Computed values

1,3-butadiene adsorbed on hydroxylated α-Al2O3(0001), with 15.3 bridging OH per nm², 0.73 intact molecules per nm² by r²SCAN+rVV10 → net Bader charge on the adsorbate 0.02 e, vacuum level shift on adsorption -0.02 eV